Calculated properties

formula	symmetry	functional	net magnetization [Bohr magnetons per atom]
Ni₂VGe	P2₁/m	r²SCAN	0.00
Ba₁₀Ag₄Au	R3̄m	r²SCAN	0.05
Li₂PaNpO₆	R3̄	r²SCAN	0.20
LiCeI4	P2/m	r2SCAN+rVV10	0.17
Fe₁₅Pd	Pm3̄m	r²SCAN	2.54
SrYRh₆B₄	Pmmm	r²SCAN	0.02
Na₃AcPu₂S₆	C2/m	r²SCAN	0.00
K2CuP2O7	Pnma	r2SCAN+U	0.00
RbFeVSe₃	P2₁/m	r²SCAN	0.33
Sr₂CoSnO₆	P4/mmm	r2SCAN+U	0.00
Rb₃TlV₂Cl₉	C2/m	r2SCAN+U+rVV10	0.00
In₇IrVO₈	F4̄3m	r²SCAN	0.00